Within r²SCAN, Cd6S2Se3Te in Pm is found to have an electron effective mass of 0.11 electron masses.